cubic gallium monoarsenide, Ga(As)-Zn(Ga), charge 0, spin 1/2, about Cs symmetry, nucleus: Zn with 3 As at 2.39 to 2.40 Å, part of the defect, 3.13 Å from the atom with the most spin by DFT-HSE06 (remark: probably depends on the cell's size; the isotropic part lacks core polarization) → a_iso(⁶⁷Zn) -2.68 MHz, ⁶⁷Zn anisotropic hyperfine constant b (A∥ = a + 2b) -0.29 MHz
a-SiO₂ (4.1 OH/nm²), band of the Hf-N stretch of N bonded to two C and Hf (mixed with the rock of CH3 bonded to N; symmetric N-C stretch of CH3 bonded to N; the higher in wavenumber of 2 such; one mode per cell) at the reacting site before the step O-H* + O-Hf(C5H5)(NMe2)2* → (O)2Hf(C5H5)(NMe2)* + HNMe2 (earlier: HfCp(NMe2)3 binds at O-H and loses NMe2 as HNMe2), 1.5 nm² cell by DFT-PBEsol (remark: not checked against measurements; one small patch, and a learned potential made the glass; rough, from few k-points) → I_IR per cell (in-plane, x + y) 21 km/mol
HfO2 in Pca21, N on O's site next to Si on Hf's site, charge +3, at a 3-fold site of O, C1 symmetry, atom: the defect's N, with 2 O and 1 Si as neighbours by DFT-r2SCAN → Einstein frequency along the stiffest axis (all other atoms fixed) 802 cm⁻¹, second-highest vibrational wavenumber from the single-atom partial Hessian (all other atoms frozen) 604 cm⁻¹, Einstein wavenumber along the softest principal axis (all other atoms fixed) 555 cm⁻¹
CoO(100) at zero adsorbate coverage, reaction Co* + CH3COOH(g) → Co(CH3COO)* + H* (on O) at a top Co atom (originally bonded to 5 O), 1.42 nm² cell by RPBE//r2SCAN+rVV10 (remark: not checked against measurements) → ΔE of ligand uptake -0.48 eV
zirconium disilicide in Cmcm, carbon atoms randomly occupying silicon lattice sites, 5.9 per 100 lattice sites, or 9% of the Si sites by DFT-PBEsol → typical nearest-neighbor distance d(C–C) 3.87 Å, typical nearest-neighbor distance from C to Zr 2.46 Å, typical nearest-neighbor distance from C to Si 2.02 Å, typical nearest-neighbor distance d(Zr–Zr) 3.50 Å, typical nearest-neighbor distance from Zr to Si 2.66 Å, typical nearest-neighbor distance d(Si–Si) 2.44 Å
the reaction RhCl(PF3)2* → RhCl(PF3)* + PF3* on Rh(211) precovered with 7.9 O per nm², 1.78 nm² cell by harmonic transition-state theory on r2SCAN+rVV10//rev-vdW-DF2 (remark: the same calculation in rev-vdW-DF2 missed its lab check on clean surfaces' barriers; the surface itself rearranges; the layer rearranges into a higher form than its reference, and a lower one may exist; it may split as it lands; the barrier may be far too high, as the path may not begin at the reactant's lowest pose; the slab's lower magnetic state isn't used; may be too fast, as any rise to the separated fragments isn't counted) → base-10 logarithm of the forward reaction rate constant in s⁻¹ at 200 °C 9.8, base-10 logarithm of the forward reaction rate constant in s⁻¹ at 300 °C 10.2, base-10 logarithm of the forward reaction rate constant in s⁻¹ at 400 °C 10.5
a-InGaZnO (In:Ga:Zn = 4:2:3), O atom (bonded to 1 In, 1 Ga and 2 Zn; 3.18 Å from the defect) at an O vacancy holding one H (charge -1; as H on metal; the missing O was bonded to 1 In, 1 Ga and 2 Zn; nearest metals Ga at 1.7 Å, Zn at 1.9 Å, Zn at 1.9 Å, In at 2.6 Å and Ga at 3.2 Å) by HSE06 on r2SCAN geometries (remark: such values missed their lab check; a learned potential made the glass; metals trap two of the electrons, and in HSE06 such forms are almost never as stable as charge +1) → ¹⁷O quadrupolar coupling constant C_Q 3.55 MHz
InGaZnO₄ with an amorphous structure, In atom (neighbours O at 2.04, 2.07, 2.12, 2.14 and 2.20 Å; nearest metal Ga at 3.15 Å; 3.76 Å from the defect) at an O vacancy holding one H (charge 0; as H on metal; the missing O was bonded to 1 In, 2 Ga and 1 Zn; nearest metals Ga at 1.8 Å, Zn at 2.1 Å, In at 2.3 Å, Ga at 2.4 Å and In at 3.3 Å) by LAK on r2SCAN geometries (remark: not checked against measurements; a learned potential made the glass; it may ionize in a larger cell; the isotropic part lacks core polarization; this form is never the stable one in HSE06) → A_iso(¹¹⁵In) 99.0 MHz, ¹¹⁵In A-tensor principal value (smallest by absolute value) 96.0 MHz, second-strongest principal hyperfine coupling to the indium-115 nucleus 97.0 MHz, largest-magnitude eigenvalue of the In-115 hyperfine matrix 104 MHz
nickel monoaluminide in Pm3̄m, adsorbed C* on the (110) facet, unreconstructed, with the step along [1-11], on the vicinal (5 4 -1) surface with terraces 10.5 Å wide, one C per 9.9 Å of step, with C in the terrace's middle, bonded to 2 Ni of the terrace and 2 Al of the terrace by DFT-PBEsol → height relative to the unrelaxed terrace 0.44 Å, minimum C-Ni distance 1.80 Å
beta-gallium sesquioxide, C(O)-Fe(Ga), in its lowest form at each charge by DFT-r2SCAN (remark: the supercell may bias an open shell's anisotropy; not checked against measurements) → lowest diagonal component of the elastic dipole tensor in its principal axes, for charge state +1 and a Fermi level at the valence band edge (positive if it swells the crystal) -4.9 eV, P_2 (principal elastic dipole components ordered P_1 ≤ P_2 ≤ P_3, positive = expansive), q = +1, E_F = E_VBM 8.8 eV, P_max(q = +1, E_F = E_VBM), largest eigenvalue of the elastic dipole tensor (positive = expansion) 9.4 eV
wurtzite GaN in P63mc, interstitial Fe, charge +1, 3 unpaired electrons, no free-carrier scattering, 1e20 defects/cm³, averaged over directions by PBEsol (partly with r2SCAN force constants) + T-matrix and Boltzmann transport (remark: the same calculation in r2SCAN missed its lab check on dopants that give free carriers; the defect's scattering is probably a little low; leaves out scattering by the defect's spin or reorientation) → relative lowering of the 300 K lattice thermal conductivity 61 %, increase in thermal resistivity at 300 K 6.9 m K/kW
amorphous ZrO₂ sandwiched between TiN(001) electrodes with 5.2 additional O atoms/nm², O atom (bonded to 1 H at 0.98 Å, 1 Ti at 2.18 Å and 2 Zr at 2.32 to 2.50 Å; bonded to the added H; 2.0 Å into the amorphous ZrO2 from the electrode's outer plane) at interstitial H (2.0 Å into the amorphous ZrO2 from the electrode's outer plane) in a stack by LAK ΔSCF on r2SCAN geometries (remark: atoms' shifts narrowly missed their lab check; one small model of the interface; the shift's zero is unsure by a few tenths of an eV) → ΔBE(O 1s) vs. the defect-free a-ZrO₂ average at 3–5.5 Å from the metal 1.96 eV
elemental silicon-I, Pt(Si)-Sn(Si), in its lowest form at each charge by DFT-HSE06 (remark: the spin is unsure) → (+1/0) defect level above the top of the valence band 0.35 eV, pressure derivative of the (+1/0) level position above the valence-band maximum -8 meV/GPa, pressure coefficient of E_C − ε(+1/0) -10 meV/GPa
amorphous indium gallium oxide with an atomic In:Ga ratio of 3:1, O atom (bonded to 2 In and 1 Ga; 2.50 Å from the defect) at interstitial H (charge -1; as a hydroxyl; nearest metals In at 2.5 Å, Ga at 2.7 Å, In at 2.8 Å, In at 2.8 Å and In at 3.1 Å) by DFT-r2SCAN (remark: not checked against measurements; a learned potential made the glass; metals trap two of the electrons, and in HSE06 such forms are almost never as stable as charge +1; without the cell's charged background, about 0.2 eV higher per unit of positive charge; with the core hole its sign may differ) → O 1s XPS binding energy shift (initial-state approximation) referenced to the mean of all O sites in the defect-free film -0.09 eV, change in the atom's initial-state O 1s binding energy on introducing the defect 0.04 eV
cubic diindium trioxide, Ga(In)-Vac(In), in its lowest form at each charge by DD-r2SCAN (remark: the supercell may bias an open shell's anisotropy; not checked against measurements) → minimum dE_f/dε over defect orientations for biaxial tensile strain in the (001) plane, charge state 0 51 meV/%, maximum dE_f/dε over defect orientations for biaxial tensile strain in the (001) plane, charge state 0 77 meV/%, dE_f/dε for uniaxial stress ∥ [110] (ε > 0 in tension, q = 0, min. over orientations) -26 meV/%, strain derivative of the defect formation energy for uniaxial stress along [110] (tensile strain positive), charge state 0, maximum over defect orientations 77 meV/%
amorphous indium zinc oxide with an atomic In:Zn ratio of 5:1, Zn atom (neighbours O at 1.96, 2.03, 2.12 and 2.34 Å; H at 1.72 Å; nearest metal Zn at 2.85 Å; 1.72 Å from the defect) at an O vacancy holding two H (charge 0; as two H on metals; the missing O was bonded to 2 In and 1 Zn; nearest metals Zn at 1.9 Å, In at 2.2 Å, In at 2.4 Å, Zn at 3.2 Å and In at 3.4 Å) by DFT-r2SCAN (remark: not checked against measurements; a learned potential made the glass; the structure isn't a minimum in HSE06; with the core hole its sign may differ) → Zn 1s XPS binding energy shift (initial-state approximation) referenced to the mean of all Zn sites in the defect-free film 0.77 eV, change in the atom's initial-state Zn 1s binding energy on introducing the defect 0.93 eV